Calculated properties

| Compound | System | Functional | Remark | Result |
|---|---|---|---|---|
| gaseous IrCl3(NH2) | name: amidotrichloroiridium | CCSD(T)//ωB97X-D3(BJ) | not checked against measurements | adiabatic ionization energy 8.97 eV; vertical electron affinity EA_v 3.45 eV |
| gaseous imidazole | - | r2SCAN-D4//ωB97X-D3(BJ) | - | adiabatic ionization energy 8.60 eV |
| gaseous Mo(C4H6)(CO)2 | name: (butadiene)dicarbonylmolybdenum | ωB97M-V//ωB97X-D3(BJ) | not checked against measurements; a ground state's spin is unsure | adiabatic ionization energy 6.92 eV |
| gaseous MnI2 | name: manganese diiodide | ωB97M-V//ωB97X-D3(BJ) | not checked against measurements; spin-contaminated | adiabatic ionization energy 9.49 eV |
| gaseous MnO | name: manganese monoxide | PBE0-D3(BJ)//ωB97X-D3(BJ) | not checked against measurements | adiabatic ionization energy 8.63 eV; vertical electron affinity EA_v 1.14 eV; adiabatic electron affinity EA_ad 1.17 eV; vertical detachment energy of the anion 1.19 eV |
| gaseous SiI4 | name: silicon tetraiodide | CCSD(T)//ωB97X-D3(BJ) | not checked against measurements | adiabatic ionisation potential (AIP) for forming the rearranged cation 9.15 eV; vertical electron affinity EA_v 0.81 eV; adiabatic electron affinity EA_ad 1.74 eV; vertical detachment energy of the anion 2.56 eV |
| gaseous ZnEt(NMe2) | name: (dimethylamido)(ethyl)zinc | B2GP-PLYP-D3(BJ)//ωB97X-D3(BJ) | not checked against measurements; a structure keeps a stray imaginary mode | adiabatic ionization energy 7.26 eV |
| gaseous CH3C(NH)NC(CH3)3 | - | ωB97M-V//ωB97X-D3(BJ) | not checked against measurements | adiabatic ionisation potential (AIP) for forming the rearranged cation 5.22 eV |
| gaseous CH2Br | name: bromomethyl radical | r2SCAN-D4//ωB97X-D3(BJ) | - | adiabatic ionization energy 8.79 eV |
| gaseous Ga(NEtMe)3 | name: tris(ethylmethylamido)gallium | B2GP-PLYP-D3(BJ)//ωB97X-D3(BJ) | not checked against measurements | adiabatic ionization energy 7.10 eV; adiabatic electron affinity EA_ad 0.04 eV; vertical detachment energy of the anion 1.08 eV |
| gaseous AlMeBr | name: bromo(methyl)aluminium | r2SCAN-D4//ωB97X-D3(BJ) | - | adiabatic ionization energy 6.96 eV |
| gaseous nBuOH | name: 1-butanol | CCSD(T)//ωB97X-D3(BJ) | not checked against measurements | adiabatic ionisation potential (AIP) for forming the rearranged cation 9.51 eV |
| gaseous PtF3 | name: platinum trifluoride | PBE0-D3(BJ)//ωB97X-D3(BJ) | not checked against measurements; a ground state's spin is unsure | adiabatic ionization energy 11.51 eV |
| gaseous CH3SiClSiCl2CH3 | - | ωB97M-V//ωB97X-D3(BJ) | not checked against measurements | adiabatic ionisation potential (AIP) for forming the rearranged cation 6.67 eV |
| gaseous RuO2F | name: fluorodioxoruthenium | ωB97M-V//ωB97X-D3(BJ) | not checked against measurements; the double hybrid and the other functionals disagree; a ground state's spin is unsure | adiabatic ionization energy 10.98 eV |
| gaseous InMe(OPh) | name: methyl(phenoxo)indium | ωB97M-V//ωB97X-D3(BJ) | not checked against measurements | adiabatic ionization energy 6.64 eV |
| gaseous ClCO | name: chloroformyl radical | CCSD(T)//ωB97X-D3(BJ) | - | adiabatic ionization energy 8.32 eV |
| gaseous CF3CFCH | - | ωB97M-V//ωB97X-D3(BJ) | not checked against measurements | adiabatic ionisation potential (AIP) for forming the rearranged cation 7.71 eV |
| gaseous W(CF3)Cl4 | name: tetrachloro(trifluoromethyl)tungsten | ωB97M-V//ωB97X-D3(BJ) | not checked against measurements | adiabatic ionization energy 8.64 eV |
| gaseous PH2(tBu) | name: (tert-butyl)phosphine | r2SCAN-D4//ωB97X-D3(BJ) | not checked against measurements | adiabatic ionization energy 8.34 eV |
| gaseous Sb(NMe2) | name: (dimethylamido)antimony | CCSD(T)//ωB97X-D3(BJ) | not checked against measurements; a ground state's spin is unsure | adiabatic ionization energy 6.78 eV; vertical electron affinity EA_v 0.94 eV; adiabatic electron affinity EA_ad 1.06 eV |
| gaseous ZrF2Cl | name: chlorodifluorozirconium | B2GP-PLYP-D3(BJ)//ωB97X-D3(BJ) | not checked against measurements | adiabatic ionization energy 7.93 eV; vertical electron affinity EA_v 1.08 eV; adiabatic electron affinity EA_ad 1.13 eV; vertical detachment energy of the anion 1.19 eV |
| gaseous Mo(CO)3(SMe2) | name: tricarbonyl(dimethyl sulfide)molybdenum | ωB97M-V//ωB97X-D3(BJ) | not checked against measurements | adiabatic ionization energy 6.87 eV |
| gaseous WO(NMe2) | name: (dimethylamido)oxotungsten | r2SCAN-D4//ωB97X-D3(BJ) | not checked against measurements; a ground state's spin is unsure | adiabatic ionization energy 7.11 eV; adiabatic electron affinity EA_ad 0.86 eV; vertical detachment energy of the anion 0.94 eV |